DFT results

HSE06 run on V2TiSiC4 (space group P3m1, no. 156) finished: N(E) within ~0.2 eV of E_F = 0.268 states/eV per atom, G_VRH = 85.61 GPa, Young's modulus (Voigt–Reuss–Hill average) = 226.4 GPa, elastic stiffness coefficient c11 = 353.6 GPa, elastic stiffness coefficient c12 = 144.3 GPa, elastic stiffness coefficient c13 = 142.0 GPa
r²SCAN+SOC run on ScAgCuIn (space group F-43m), -1% biaxial strain in the (001) plane finished: N(E) within ~0.2 eV of E_F = 0.358 states/eV per atom, ⟨v_F⟩ = 6.182 10⁵ m/s, total energy per atom referenced to zero strain = 0.865 meV atom⁻¹, average in-plane stress (σ_xx + σ_yy)/2 (tensile > 0) = -0.730 GPa
PBEsol run on tetrapalladium sulfide (space group P-42_1c, no. 114), uniaxially strained by +2% along [110], zero transverse strain finished: N(E) within ~0.2 eV of E_F = 0.531 states/eV per atom, total energy per atom referenced to zero strain = 4.302 meV atom⁻¹, σ (uniaxial, tension positive) = 4.572 GPa
r²SCAN+rVV10 run on Cr2Ni (space group Fmmm, no. 69) finished: N(E) within ~0.2 eV of E_F = 0.789 states/eV per atom, ⟨v_F⟩ = 3.517 10⁵ m/s
HSE06 run on ZrNbAs (space group I4/mmm), on the lattice of ZrNbSb (remark: doubtful: the k-mesh, or the interpolation on it, may be too coarse) finished: N(E) within ~0.2 eV of E_F = 0.464 states/eV per atom
LDA run on MgTaNi2 (space group Fm-3m, no. 225), same cell size and shape as MgTaRu2 finished: N(E) within ~0.2 eV of E_F = 0.906 states/eV per atom, ⟨v_F⟩ = 3.125 10⁵ m/s, highest spin moment of any atom = 0.000 Bohr magnetons
HSE06 run on Ti3TaC2As2 (space group P3m1) finished: N(E) within ~0.2 eV of E_F = 0.367 states/eV per atom
PBEsol+SOC run on MoPt2 (space group Immm), -1.5% uniaxial strain along [100] finished: N(E) within ~0.2 eV of E_F = 0.625 states/eV per atom, ⟨v_F⟩ = 4.944 10⁵ m/s
HSE06 run on InB3N2As2 (space group P3m1) finished: N(E) within ~0.2 eV of E_F = 0.042 states/eV per atom
HSE06 run on NbMoN (space group P4/nmm, no. 129) finished: N(E) within ~0.2 eV of E_F = 0.248 states/eV per atom
HSE12 run on Sc6Sn2N (space group Fm-3m, no. 225) finished: N(E) within ~0.2 eV of E_F = 0.724 states/eV per atom
r²SCAN+rVV10 run on CoNiCuAl3 (space group P3m1), +1.6% biaxial strain in the (11-20) plane finished: N(E) within ~0.2 eV of E_F = 0.390 states/eV per atom, Drude plasma energy ħω_p averaged over directions = 4.884 eV, directionally averaged resistivity–mean free path product = 12.59 10⁻¹⁶ Ω m², total energy per atom referenced to zero strain = 6.343 meV atom⁻¹, average in-plane stress (σ_xx + σ_yy)/2 (tensile > 0) = 5.129 GPa
HSE06 run on HfZrCN (space group Pmm2, no. 25) finished: N(E) within ~0.2 eV of E_F = 0.297 states/eV per atom
LDA run on BaCuSn3 (space group I4mm) finished: N(E) within ~0.2 eV of E_F = 0.288 states/eV per atom
HSE06 run on PtNiSi (space group F-43m, no. 216), same cell size and shape as PtPdSi (remark: doubtful) finished: N(E) within ~0.2 eV of E_F = 0.412 states/eV per atom, highest spin moment of any atom = 0.016 Bohr magnetons
r²SCAN+SOC run on Ti5Mo3 (space group Pmm2) finished: N(E) within ~0.2 eV of E_F = 1.391 states/eV per atom
PBEsol run on PbGe2 (space group P-3m1, no. 164) finished: N(E) within ~0.2 eV of E_F = 0.153 states/eV per atom, G_VRH = 22.86 GPa, Young's modulus (Voigt–Reuss–Hill average) = 59.01 GPa, elastic stiffness coefficient c11 = 80.62 GPa, elastic stiffness coefficient c12 = 29.85 GPa, elastic stiffness coefficient c13 = 29.60 GPa
HSE06 run on TaMoZn4 (space group F-43m, no. 216) finished: N(E) within ~0.2 eV of E_F = 0.281 states/eV per atom
rSCAN run on ordered ScTe0.5Se0.5 (space group P-6m2, no. 187), uniaxially strained by +1.5% along [0001] finished: N(E) within ~0.2 eV of E_F = 0.668 states/eV per atom, ⟨v_F⟩ = 3.081 10⁵ m/s, total energy per atom referenced to zero strain = 1.353 meV atom⁻¹, σ (uniaxial, tension positive) = 1.242 GPa
PBEsol run on ordered Pb2Si0.5Ge2.5 (space group Cm, no. 8) finished: N(E) within ~0.2 eV of E_F = 0.131 states/eV per atom, G_VRH = 22.64 GPa, Young's modulus (Voigt–Reuss–Hill average) = 58.25 GPa, polycrystalline Poisson's ratio ν (Hill average) = 0.286, polycrystalline longitudinal elastic wave velocity v_l = 3.282 km/s, aggregate shear-wave velocity V_S = 1.796 km/s
WC run on ordered W0.5Mo0.5C (space group Pmm2, no. 25) finished: N(E) within ~0.2 eV of E_F = 0.190 states/eV per atom, ⟨v_F⟩ = 5.006 10⁵ m/s
r²SCAN-L run on Cr6O (space group P-31m, no. 162) finished: N(E) within ~0.2 eV of E_F = 1.120 states/eV per atom
r2SCAN run on Cu3Ni (space group P6_3/mmc, no. 194), same cell size and shape as Cu3Al finished: N(E) within ~0.2 eV of E_F = 0.494 states/eV per atom
LDA run on epsilon-ditungsten carbide finished: N(E) within ~0.2 eV of E_F = 0.549 states/eV per atom